First-principles data

With PBE+D3, we obtain for a sheet of In2SeS (P3m1) (4 layers) (remark: doubtful) an electron affinity χ of 5.00 eV. Calculations on an isolated sheet of ordered GeS0.5Se0.5 (Pm) (1 monolayer) with rev-vdW-DF2 yield an electron affinity χ of 3.49 eV. Calculations on an isolated sheet of SnTeSe with PBE (remark: doubtful) yield an electron affinity χ of 5.34 eV. Calculations on ordered Mg0.5Cd0.5Te(11-20) (R3m) (4.6 Å thick) with HSE06@PBE yield an electron affinity χ of 3.03 eV. Calculations on layered hexagonal AlN(10-10) (11.4 Å thick) with PBE yield an electron affinity χ of 2.72 eV. In the lab, AlN (P63mc) shows an electron affinity of 1.9 eV. With HSE06, we obtain for an isolated sheet of ordered Sb2S1.5Te1.5 (remark: doubtful) an electron affinity χ of 4.10 eV. Calculations on an isolated sheet of MoSeTe (R3m) (1 monolayer) with rVV10 (remark: doubtful) yield an electron affinity χ of 4.23 eV. Calculations on ordered Ge0.8Si0.2(100) (C2/m) (slab thickness 17.4 Å, H-passivated) with PBE yield an electron affinity χ of 3.89 eV. With PBEsol, we obtain for Li2AgCl3(010) (Immm) (7.9 Å thick) an electron affinity χ of 2.78 eV. With PBEsol, we obtain for tetragonal AgInSe2(110) (4.3 Å thick) an electron affinity χ of 4.02 eV. Calculations on the (10-10) surface of wurtzite GaAs (P63mc) (10.5 Å film) with PBE yield an electron affinity χ of 4.02 eV. When GaAs (F-43m) is measured, the electron affinity is 4.1 eV. Calculations on a sheet of BP (P-6m2) (4 layers) with LDA (remark: doubtful) yield an electron affinity χ of 4.77 eV. With PBE+D3(BJ), we obtain for an isolated sheet of SnPt2Se6 (C2/m) (2 ML) an electron affinity χ of 4.58 eV. With PBEsol, we obtain for the (001) surface of theta-Al2O3 (C2/m) (10.9 Å film) an electron affinity χ of 3.92 eV. In the lab, Al2O3 (phase not stated) shows an electron affinity of 1 eV. With vdW-DF-cx, we obtain for ordered Hg0.4Zn0.6S0.8Se0.2(010) (Imm2) (7.9 Å thick) an electron affinity χ of 4.16 eV. With RPBE, we obtain for ordered Ba0.5Sr0.5F2(100) (P4/nmm) (8.4 Å thick) an electron affinity χ of 0.97 eV. Calculations on orthorhombic perovskite BaZrS3(100) (7.1 Å thick) with HSE06@PBE yield an electron affinity χ of 3.77 eV. Calculations on YSc3InN5(010) (Imm2) (9.2 Å thick) with r2SCAN yield an electron affinity χ of 2.77 eV. With HSE06@PBE, we obtain for a neutral Se-on-As antisite in a sheet of As2Se3 (30-atom cell) (remark: doubtful) an electron affinity χ of 4.25 eV. With PBE, we obtain for Mg2PCl(11-20) (P3m1) (5.9 Å thick) an electron affinity χ of 3.82 eV. Calculations on a sheet of Bi2Sb2Se3S3 (Cm) (1 layer) with PBE0@PBE (remark: doubtful) yield an electron affinity χ of 4.64 eV. Calculations on M'-type YTaO4(010) (16.3 Å thick) with PBEsol yield an electron affinity χ of 3.57 eV. Calculations on PtS(101) (P42/mmc) (9.0 Å thick) with PBEsol yield an electron affinity χ of 5.14 eV. With PBE+D3, we obtain for chalcopyrite ZnSnP2(110) (7.9 Å thick) an electron affinity χ of 4.47 eV. Experiment gives ZnSnP2 (chalcopyrite, I-42d) an electron affinity of 4.25 eV.